Simulation summary

According to DFT-PBEsol, LaSeO3F [P-1] (-3% uniaxial strain along [001]) has a lowest q = 0 optical phonon frequency ν_opt (minus sign if imaginary) of 36.69 cm⁻¹, an average high-frequency dielectric constant of 3.071 and a n_avg (long-wavelength limit, mean over directions) of 1.752.
According to SOGGA11, ZnAt2 [P-3m1] has a calculated energy band gap of 1.92 eV.
According to DFT-HSE06, LuTaN2O [Ima2] (constrained to the LaTaN2O lattice) has a calculated energy band gap of 2.40 eV.
At the PET-OMat-S (machine-learned potential) level, Ti2IrNi3 [R-3m] shows a lowest q = 0 optical phonon frequency ν_opt (minus sign if imaginary) of -55.89 cm⁻¹.
According to DFT-HSE06, MnFeZn4 [P4/mmm] (-0.8% uniaxial strain along [100]) has a calculated energy band gap of 0.00 eV.
According to DFT-r2SCAN, In3AsS2 [Immm] has a ρ of 5.947 g/cm³, a ⟨dNN⟩ of 2.761 Å, an a-axis lattice constant of 3.962 Å, a b lattice parameter of 5.639 Å, a unit cell dimension c of 12.09 Å and an average distance from the In site to its 6 nearest neighbors of 2.825 Å.
According to DFT-PBEsol, LaPbO2Br [I4mm] has an average electron effective mass of 0.43 m_0.
At the DFT-HSE06 level, Li3MoO3F3 [R3] shows a calculated energy band gap of 5.61 eV.
According to HISS, Y2BiO2 [I4/mmm] (+1.5% [100] uniaxial strain) (remark: doubtful) has an elastic strain energy of 0.595 meV per atom.
According to DFT-PBEsol, Sc2In2YN5 [R-3m] has an average electron effective mass of 0.34 m_0.
According to WC, ordered MgS0.2Se0.8 [Immm] (remark: doubtful: it includes the strain energy of another functional's geometry) has a formation energy from the elements of -1.32 eV atom⁻¹.
At the rVV10 level, PtSSe [C2/m] shows a lowest q = 0 optical phonon frequency ν_opt (minus sign if imaginary) of 93.66 cm⁻¹.
According to DFT-HSE06, Sr2AgSb [R-3m] has a calculated min. direct gap of 0.360 eV.
According to DFT-PBEsol, InAuSn [I4/mmm] (remark: without LO-TO splitting) has a highest phonon wavenumber at q = 0 (without LO–TO splitting) of 159 cm⁻¹.
At the vdW-DF2 level, MgCuAl [Imma] shows a formation energy from the elements of -0.20 eV atom⁻¹.
At the DFT-PBEsol level, silver indium selenide (AgInSe2) [R-3m] (-1.5% [1-100] uniaxial strain) shows an electronic DOS in a window of about ±0.2 eV centered on the Fermi energy of 0.375 states/eV per atom, an average vF of 4.670 10⁵ m/s, an elastic strain energy of 1.046 meV per atom and an applied uniaxial stress (σ > 0 for tension) of -1.055 GPa.
According to PET-OMat-S+D3(BJ) (machine-learned potential), Cs3RbAg2Bi2 [Pm] has a lowest q = 0 optical phonon frequency ν_opt (minus sign if imaginary) of 30.46 cm⁻¹.
According to PET-OMAD-S (machine-learned potential), CdHg2Zn2Te5 [R3m] has a formation energy from the elements of -0.27 eV atom⁻¹.
According to SevenNet-0 (machine-learned potential), Cs3KH4O4 [P1] has a mean atomic volume of 18.3 Å³ per atom.
According to WC, TaVSi2As2 [P4mm] has an electronic DOS in a window of about ±0.2 eV centered on the Fermi energy of 0.271 states/eV per atom.
According to SCAN+rVV10, PtSnTe3S [P3m1] (-1% [11-20] uniaxial strain) has a mean atomic volume of 25.5 Å³ per atom.
According to mBJ, AgInSSe [I212121] has a calculated min. direct gap of 1.278 eV.
According to HSE06+BSE, BaMg2O3 [Immm] (-2.25% (010) biaxial strain) has a binding energy of the first direct exciton of 0.571 eV and a refractive index n at 589 nm with electron-hole interaction of 2.012.
At the PBEsol+DMFT level, B2 CoGa shows a largest persistent d-electron local moment in the paramagnet of 0.204 μ_B, a highest instantaneous on-site magnetic moment of the d electrons of 1.371 μ_B and a mass enhancement factor of 1.487.